Simulation summary

Al₅CoCu₃ [#119] by r2SCAN meta-GGA (remark: doubtful) => incompressibility 105 GPa
Ir6Al2B [Fm-3m] by PET-OMAD-S (machine-learned potential) => incompressibility 275 GPa
CuCdHgAlS4 [I-4] by HSE06 hybrid DFT (remark: doubtful: the differences between the cells may be largely numerical noise or rounding) => incompressibility 54 GPa
Fe2Co4NiPd3 [P1] by EAM (force field) => incompressibility 168 GPa
TiTa2Si2 [P4/mbm] by PET-OMat-S (machine-learned potential) => incompressibility 187 GPa
IrMo₈Nb₄Rh₃ [#8] by PET-MAD-S 1.6 (machine-learned potential) => incompressibility 212 GPa
Cu2MnSiS4 [I-42m] by HSE06 hybrid DFT => incompressibility 75 GPa
ordered Ba₀.₅Ca₀.₅Ni₂Ge [#187] by PET-OMat-S (machine-learned potential) => incompressibility 68 GPa
Ca2LaInSe2S2 [P2/m] by GGA-PBEsol => incompressibility 49 GPa
Al₃CoRu₂ [#129] by SevenNet-0 (machine-learned potential) => incompressibility 188 GPa
SrGa2S4 [I422] by DFT-LDA => incompressibility 48 GPa
CuGa3P2Se2 [P-4m2] by PET-OMAD-S (machine-learned potential) => incompressibility 73 GPa
Al₅Cu₂Ru₃ [#10] by PET-OMat-S (machine-learned potential) => incompressibility 162 GPa
As₇In₈N [#146] by PET-OMat-S (machine-learned potential) => incompressibility 50 GPa
AlCa₆Zn [#139] by PET-OMat-S (machine-learned potential) => incompressibility 22 GPa
Mg₂Pd [#140] by GGA-PBEsol => incompressibility 65 GPa
B₄CoNi₈Pd₂Pt [#8] by SevenNet-l3i5 (machine-learned potential) => incompressibility 216 GPa
Hg₃S₂Se [#36] by PET-MAD-S 1.6 (machine-learned potential) => incompressibility 51 GPa
ordered Cs₂PdTe₁.₅Se₀.₅ [#6] by r2SCAN meta-GGA => incompressibility 24 GPa
SbScY [#129] by MACE-MPA-0 (machine-learned potential) => incompressibility 71 GPa
BaO₃Pd [#12] by MACE-MPA-0+D3(BJ) (machine-learned potential) => incompressibility 69 GPa
ordered Mg₀.₄Cd₀.₆Se₀.₃S₀.₁Te₀.₆ [#5] by SevenNet-0 (machine-learned potential) => incompressibility 38 GPa
N₂NaTa [#122] by PET-OMAD-S (machine-learned potential) => incompressibility 68 GPa
BiCuSr [#63] by r2SCAN meta-GGA => incompressibility 46 GPa
HfO₈Sr₆ [#225] by GGA-PBEsol => incompressibility 94 GPa
Pd₃Pt₅ [#123] by MACE-MPA-0 (machine-learned potential) => incompressibility 214 GPa
Ge₂Pd₂Pt [#36] by PET-MAD-S 1.6 (machine-learned potential) => incompressibility 140 GPa
ordered In₀.₂₅Al₀.₂₅Ga₀.₅As₀.₅Sb₀.₅ [#8] by r2SCAN meta-GGA => incompressibility 59 GPa
Cu₄Si [#87] by PET-OMat-S (machine-learned potential) => incompressibility 139 GPa
Zr3Co4Si4 [Immm] by MACE-MPA-0 (machine-learned potential) => incompressibility 191 GPa
Ag₃Cu₃La₂Sr [#189] by PET-OMAD-S (machine-learned potential) (remark: doubtful: it relaxed to a cell whose proportions differ from the given one's by over 8%) => incompressibility 54 GPa
ordered Nb₂Mn₃Si₀.₅Ge₀.₅ [#164] by GGA-PBEsol => incompressibility 235 GPa